DFT results

crystal & space group & functional & theoretical min. direct gap [eV] \\
\hline
CsScCdCl$_{6}$ & P312, trigonal & r2SCAN+SOC & 4.141 \\